DFT results

a-SiO$_{2}$ with a surface OH coverage of 4.1 per nm², reaction O-H* + Si(nBu)(OH)3 → O-Si(nBu)(OH)2* + H2O (Si(nBu)(OH)3 = butyltrihydroxysilane), 1.45 nm² slab cell, gas phase at 10 Pa; transition-state theory on HSE06-D3(BJ)//r2SCAN+rVV10 (remark: not checked against measurements; one patch of a glass that a learned potential made; the slab has a lower form; with estimated vibrations); Arrhenius activation energy for product desorption into the gas phase at 250 °C: 0.48 eV; log10(k$_{des}$/s⁻¹) of the gaseous product at 250 °C: 9.8